* gas-phase reaction SiH3(NHtBu) → SiH3 + NHtBu: a collision-limit estimate on CCSD(T)//PBE0-D3(BJ) (remark: not checked against measurements) log10 of the upper limit to the high-pressure-limit rate constant (s⁻¹) at 200 °C -25.4, log10 of the upper limit to the high-pressure-limit rate constant (s⁻¹) at 300 °C -17.7, log10 of the upper limit to the high-pressure-limit rate constant (s⁻¹) at 400 °C -12.3
* the gas-phase reaction SnMe3(dmp) → SnMe3 + dmp, dmp: 3-dimethylaminopropyl: a collision-limit estimate on r²SCAN-D4//PBE0-D3(BJ) (remark: not checked against measurements) log10 of the upper limit to the high-pressure-limit rate constant (s⁻¹) at 200 °C -7.5, log10 of the upper limit to the high-pressure-limit rate constant (s⁻¹) at 300 °C -2.5, log10 of the upper limit to the high-pressure-limit rate constant (s⁻¹) at 400 °C 0.9
* gas-phase reaction Ti(NEtMe)4 → Ti(NEtMe)3 + NEtMe: a collision-limit estimate on ωB97M(2)//PBE0-D3(BJ) (remark: not checked against measurements) log10 of the upper limit to the high-pressure-limit rate constant (s⁻¹) at 200 °C -17.1, log10 of the upper limit to the high-pressure-limit rate constant (s⁻¹) at 300 °C -10.5, log10 of the upper limit to the high-pressure-limit rate constant (s⁻¹) at 400 °C -5.9
* gas-phase reaction Zn(nBu)Cl → ZnCl + nBu: a collision-limit estimate on ωB97M(2)//PBE0-D3(BJ) (remark: not checked against measurements) log10 of the upper limit to the high-pressure-limit rate constant (s⁻¹) at 200 °C -14.4, log10 of the upper limit to the high-pressure-limit rate constant (s⁻¹) at 300 °C -8.6, log10 of the upper limit to the high-pressure-limit rate constant (s⁻¹) at 400 °C -4.5